Calculated properties

[rev-vdW-DF2//r²SCAN+rVV10] LiF(100), ligand transfer F* + ZrCl4 → Cl* + ZrFCl3, which hands Cl to a top Li atom (originally bonded to 5 F), 1.18 nm² cell (remark: r2SCAN+rVV10 missed its lab check on barriers; no saddle was found): ΔE‡ relative to the adsorbed state = 0.92 eV
[r²SCAN+rVV10] Hf(NEtMe)4 adsorbed on bare hexagonal La2O3(0001), coverage 0.83 per nm², intact: length of the shortest adsorbate-to-surface N-La bond = 2.78 Å, length of the shortest adsorbate-to-surface Hf-O bond = 2.10 Å, largest-magnitude change in Hf-N bond length on adsorption (signed) = 0.115 Å, largest-magnitude change in C-N bond length on adsorption (signed) = 0.022 Å, largest-magnitude change in C-H bond length on adsorption (signed) = -0.013 Å
[HSE06 at r²SCAN's lattice] alpha-Al2O3 (space group R-3c), N on O's site next to N on O's site, charge +1, C1 symmetry, local vibrational mode: the only one, mainly a stretch of N-N (remark: its lab check passed, but had no case like this): harmonic vibrational frequency = 1053 1/cm
[r²SCAN on r²SCAN+rVV10 geometries] bare Rh(111), surface Rh atom (bonded to H and 9 Rh, and to Cl of the adsorbate; 0.1 Å above the adsorbate-free surface's top heavy atom) beside the adsorbed product of the step SiH2Cl* → SiH2* + Cl* (earlier: SiH2Cl2 dissociates at its bond to Cl), coverage 1.01 per nm² (remark: the product may have lower forms): net Bader charge of the rhodium atom in the ground state = 0.11 e, Rh Bader charge (core-hole state, incl. hole charge) = -0.02 e